First-principles data

When the (110) facet of tetragonal HfTiMoPd (P4mm) (slab thickness = 6.8 Å) is calculated with PET-OMAD-S (machine-learned potential), the surface formation energy is 2.03 J/m2.

When the (110) facet of cubic SnTe2 (Pa-3) (slab thickness = 5.3 Å) is calculated with r²SCAN, the ionization energy is 4.95 eV.

When a neutral Ir vacancy in ZrIrRhIn (I-4m2) (32-atom cell) is calculated with r²SCAN, the average nearest-neighbor outward relaxation at the defect site is -0.020 Å and the maximum atomic displacement in the host lattice is 0.080 Å.

We ran BLYP on the (001) facet of monoclinic LaBiO4 (C2/c) (slab thickness = 6.2 Å) and found that its ionization energy is 5.38 eV.

We ran r²SCAN on the (010) facet of monoclinic Ag5BiTe6 (C2/m) (slab thickness = 12.4 Å) and found that its surface formation energy is 0.42 J/m2.

We ran BEEF-vdW on a neutral Al-on-Y antisite in YSc2Al (P4/mmm) (32-atom cell) and found that its average DOS within approximately ±0.4 eV of the Fermi level is 1.229 states/eV per atom.

When S(As) (site 2 of 5) in triclinic Ga3Al3PAs5 (P1) (1/10 substitution) is calculated with PBEsol (remark: doubtful), the energy of substitution is -0.02 eV.

When monoclinic Co10InRh3Ni2 (Pm) is calculated with r²SCAN, the atomic volume is 12.1 Å^3/atom.